formula, space group, system, method, remark, result
BaSr3Ni2O8, "Amm2, no. 38", -, PBEsol, -, calculated electronic band gap 0.00 eV
Zr2Ti4MoN7, "P-1, no. 2", -, HSEsol, -, density of electronic states g(E) within roughly 0.4 eV on either side of the Fermi level 0.350 states/eV per atom
CrCu8, "I4/mmm, no. 139", "(100) surface plane, 7.6 Å thick film", r2SCAN+rVV10, doubtful, density of electronic states g(E) within roughly 0.2 eV on either side of the Fermi level 0.419 states/eV per atom; spin polarization around the Fermi energy 0.76 %
Ba5Se2S2Te, Cm, -, LDA, doubtful: it includes the strain energy of another functional's geometry, ΔE_f -2.20 eV/atom
Ta2MoN3, "P-6m2, no. 187", "(11-20) surface plane, 7.3 Å thick film", HSE06, -, work function 4.67 eV
Au3GaSn, P21/m, -, PBEsol, -, average volume per atom 19.7 Å^3/atom
dimagnesium silicate, "Cmc2_1, no. 36", "Na-for-Si substitution, 1 of 6 replaced", r²SCAN, doubtful, total magnetization of the cell 3 μ_B
lithium hexafluoroplatinate(IV), "P4_2/mnm, no. 136", "neutral F-site vacancy (site 1 of 2), 36-atom supercell", r2SCAN+rVV10, -, total magnetization of the cell 1 μ_B; largest local spin magnetic moment μ_spin 0.497 μ_B